Computed values

Crystal, Method, Shortest adsorbate-to-substrate Cl–Rh bond distance [Å]
atomic Cl adsorbate/Rh(211) system, rev-vdW-DF2, 2.35